Computed values

trigonal Ce(HPO₃)₂ (P3̄m1, no. 164) by r2SCAN+rVV10 -> average QTAIM charge of Ce 2.60 e, average QTAIM charge of H -0.56 e, average QTAIM charge of P 3.67 e, average QTAIM charge of O -1.47 e
tetragonal MgGaN (P4/nmm, no. 129) by r²SCAN -> average QTAIM charge of Mg 1.71 e, average QTAIM charge of Ga 0.36 e, average QTAIM charge of N -2.07 e
orthorhombic MgZr₃N (Pmmm, no. 47) by r²SCAN -> magnitude of the N quadrupole coupling constant 0.934 MHz, highest zero-field quadrupole resonance frequency of the N nuclei 0.775 MHz
monoclinic BaTeSe₂ (P2/m, no. 10) by r2SCAN+rVV10 -> enthalpy of formation -1.15 eV atom⁻¹